Simulation summary

[r²SCAN+rVV10] AsTe3 (space group R-3m): imaginary part of the interband dielectric function at 0.5 eV = 108, imaginary part of the interband dielectric function at 0.75 eV = 52, imaginary part of the interband dielectric function at 1 eV = 21, imaginary part of the interband dielectric function at 1.25 eV = 10, imaginary part of the interband dielectric function at 1.5 eV = 5.8, imaginary part of the interband dielectric function at 2 eV = 2.8
[r2SCAN meta-GGA] Ti2S3 (space group R-3): electric field gradient Vzz at S = 1.37 ×10²¹ V/m², EFG asymmetry parameter η at the S site = 0.74, S quadrupolar coupling constant CQ (absolute value) = 2.30 MHz, highest pure quadrupole resonance frequency of sulfur = 1.25 MHz
[r²SCAN shifted to the HSE06 gap] KInW2O8 (space group P-3m1): static index of refraction (electronic only) = 1.75, clamped-ion dielectric permittivity ε(∞) = 3.07, refractive index at a wavelength of 589 nm = 1.78, long-wavelength refractive-index anisotropy = 0.044, double refraction for 589 nm light = 0.047, νd = 41
[r²SCAN+rVV10 shifted to the HSE06 gap] BaCdGeSe4 (space group Ama2): static index of refraction (electronic only) = 2.40, clamped-ion dielectric permittivity ε(∞) = 5.78, refractive index at a wavelength of 589 nm = 2.56, long-wavelength refractive-index anisotropy = 0.155, double refraction for 589 nm light = 0.191, optical absorption edge at 1 μm⁻¹ (direct transitions only) = 3.10 eV
[r2SCAN meta-GGA] Y3Rh2Ga4 (space group C2/m): 4d orbital population per Y atom (occupied states) = 2.0, occupied Y 4d band center relative to the Fermi level = -2.43 eV, 4d orbital population per Rh atom (occupied states) = 8.4, occupied Rh 4d band center relative to the Fermi level = -2.34 eV, 4s orbital population per Ga atom (occupied states) = 1.1, occupied Ga 4s band center relative to the Fermi level = -6.63 eV
[r2SCAN meta-GGA] Hf2GaN (space group R-3m): unscreened plasma frequency = 4.72 eV, RMS Fermi velocity = 6.48 ×10⁵ m/s, interconnect figure of merit ρλ = 15.1 ×10⁻¹⁶ Ω m², min. plasma freq. = 4.41 eV, max. plasma freq. = 4.87 eV, figure of merit ρλ along the optimal transport axis = 14.8 ×10⁻¹⁶ Ω m²
[r²SCAN+U shifted to the HSE06 gap] 2H-BaMnO3 (space group P63/mmc): index of refraction at 589 nm for light polarized perpendicular to the c-axis = 2.15, RI at 589 nm (along c) = 2.42
[r²SCAN+rVV10] La3GeS2 (space group Immm): single-crystal elastic constant C11 = 133 GPa, single-crystal elastic constant C12 = 23.4 GPa, single-crystal elastic constant C13 = 71.7 GPa, single-crystal elastic constant C22 = 180 GPa, single-crystal elastic constant C23 = 21.2 GPa, single-crystal elastic constant C33 = 126 GPa